{"compound": "hexagonal tantalum nitride", "space_group": "P-6m2", "system": "WC-type crystal, [0001] shear loading on (10-10), cell otherwise free to relax", "method": "r2SCAN", "true shear stress (at 1.4% shear strain) [GPa]": 3.51, "true shear stress (at 3.5% shear strain) [GPa]": 8.70, "true shear stress (at 7% shear strain) [GPa]": 16.8, "true shear stress (at 10.5% shear strain) [GPa]": 23.4, "true shear stress (at 12.2% shear strain) [GPa]": 25.7, "true shear stress (at 14% shear strain) [GPa]": 27.3}
{"compound": "cubic tantalum", "space_group": "Im-3m", "system": "(112)[-1-11] shear with a fixed superimposed hydrostatic pressure of 8 GPa, other stresses relaxed to their hydrostatic values, stress and strain in excess of the hydrostatic preload", "method": "PBEsol", "remark": "past the first instability in r2SCAN", "true shear stress (at 17.5% shear strain) [GPa]": 7.75, "true shear stress (at 19.8% shear strain) [GPa]": 7.91, "true shear stress (at 21% shear strain) [GPa]": 7.90, "true shear stress (at 22.8% shear strain) [GPa]": 7.61, "true shear stress (at 24.5% shear strain) [GPa]": 6.98}
{"compound": "cubic aluminum", "space_group": "Fm-3m", "system": "sheared along [-1-12] on (111), cell otherwise free to relax", "method": "PBEsol", "true shear stress (at 1.4% shear strain) [GPa]": 0.44, "true shear stress (at 3.5% shear strain) [GPa]": 1.11, "true shear stress (at 7% shear strain) [GPa]": 2.24, "true shear stress (at 10.5% shear strain) [GPa]": 3.39, "true shear stress (at 14% shear strain) [GPa]": 4.34}
{"compound": "silicon", "space_group": "Fd-3m", "system": "ordered alloy with tin at a site fraction x = 1/32 on the silicon sublattice, I-43m Si31Sn cell, zero net charge, (111)[11-2] shear deformation with all other strains free to relax", "method": "RPBE", "true shear stress (at 1.4% shear strain) [GPa]": 0.73, "true shear stress (at 3.5% shear strain) [GPa]": 1.77, "true shear stress (at 7% shear strain) [GPa]": 3.35, "true shear stress (at 10.5% shear strain) [GPa]": 4.66, "true shear stress (at 14% shear strain) [GPa]": 5.67, "true shear stress (at 17.5% shear strain) [GPa]": 6.38}